With r²SCAN, we obtain for Ba2Pd2In [C2/c, No. 15] an elastic shear modulus of 17.3 GPa, a modulus of elasticity of 46.1 GPa, a Poisson ratio (ν) of 0.33, a density ρ of 7.07 g/cm^3, an incompressibility K of 46.0 GPa and a universal anisotropy factor AU of 0.27.
Calculations on ErPS [Pnma, No. 62] with r²SCAN yield an elastic shear modulus of 60.0 GPa, a modulus of elasticity of 147 GPa, a Poisson ratio (ν) of 0.23, a density ρ of 6.60 g/cm^3, an incompressibility K of 90.5 GPa and a universal anisotropy factor AU of 0.39.
With r²SCAN, we obtain for Lu2MoO6 [C2/c, No. 15] an elastic shear modulus of 57.6 GPa, a modulus of elasticity of 152 GPa, a Poisson ratio (ν) of 0.32, a density ρ of 8.21 g/cm^3, an incompressibility K of 136 GPa and a universal anisotropy factor AU of 0.71.
With r²SCAN, we obtain for SrLaCuSbO6 [Pc, No. 7] an elastic shear modulus of 56.4 GPa, a modulus of elasticity of 147 GPa, a Poisson ratio (ν) of 0.30, a density ρ of 6.55 g/cm^3, an incompressibility K of 116 GPa and a universal anisotropy factor AU of 0.59.
Calculations on YPd2Zn9 [I4_1/amd, No. 141] with r²SCAN yield an elastic shear modulus of 29.1 GPa, a modulus of elasticity of 80.3 GPa, a Poisson ratio (ν) of 0.38, a density ρ of 7.96 g/cm^3, an incompressibility K of 109 GPa and a universal anisotropy factor AU of 1.8.
With r²SCAN, we obtain for TiNbGa [P63/mmc] an elastic shear modulus of 87.1 GPa, a modulus of elasticity of 220 GPa, a Poisson ratio (ν) of 0.26, a density ρ of 7.17 g/cm^3, an incompressibility K of 154 GPa and a universal anisotropy factor AU of 0.18.
With r²SCAN, we obtain for MgZr5N6 [C2/m, No. 12] an elastic shear modulus of 164 GPa, a modulus of elasticity of 403 GPa, a Poisson ratio (ν) of 0.23, a density ρ of 6.62 g/cm^3, an incompressibility K of 245 GPa and a universal anisotropy factor AU of 0.08.
With r2SCAN+rVV10, we obtain for C9H10AgNO2 [P2_1, No. 4] an elastic shear modulus of 8.2 GPa, a modulus of elasticity of 21.5 GPa, a Poisson ratio (ν) of 0.31, a density ρ of 2.14 g/cm^3, an incompressibility K of 15.3 GPa and a universal anisotropy factor AU of 4.8.